DFT results

compound; space group; theory; result
orthorhombic Sr5Zr3F22; P21212; r²SCAN; "hole Fröhlich coupling constant 22.4; mean energy of the longitudinal polar phonons 47 meV"
HfAu3; Pmmn; PBEsol + spin-orbit coupling; phonon energy at which the cumulative resistivity at 77 K reaches 50% of its total 8.8 meV